First-principles data

1. β-cobalt monoaluminide: GGA-PBE electronic DOS in a window of about ±0.2 eV centered on the Fermi energy 0.440 states/eV per atom, ⟨vF⟩ 3.130 10⁵ m/s, energy relative to the P2/m phase -182.7 meV/atom
2. Ge₃Sn [#164]: r²SCAN+rVV10 enthalpy of formation 0.06 eV atom⁻¹